First-principles data

[r2SCAN+rVV10] unsupported 8-cation-layer (101) slab cleaved from ferroelectric o-Hf0.5Zr0.5O2 (Pca21), polar c axis, layer-by-layer Hf/Zr ordering, 1 adsorbed NH3 per face per 37 Å² surface unit cell (remark: not checked against measurements; it may have no barrier to the lower form; only metastable): mean bond length of NH2 bound to 1 cation (at the polarization's positive face) = 2.10 Å, mean Bader charge of NH2 bound to 1 cation (at the polarization's positive face) = -0.62 e, mean bond length of O bound to 3 cations (at the polarization's positive face) = 2.12 Å, mean Bader charge of O bound to 3 cations (at the polarization's positive face) = -1.31 e, mean bond length of OH bound to 2 cations (at the polarization's positive face) = 2.20 Å, mean Bader charge of OH bound to 2 cations (at the polarization's positive face) = -0.72 e